DFT results

Formula & Space group & Case & Functional & Bader charge of the Ge atom (defect charge +2) [e] & Bader charge of the Ge atom (defect charge +1) [e] & Bader charge of the Ge atom (defect charge 0) [e] \\
\hline
ordered Mg$_{0.5}$Zn$_{0.5}$Se & P$\bar{4}$m2 & Ge incorporated on the Mg sublattice ($\mathrm{Ge_{Mg}}$), alloy with an ordered atomic arrangement & r2SCAN+rVV10 & 1.05 & 0.84 & 0.73 \\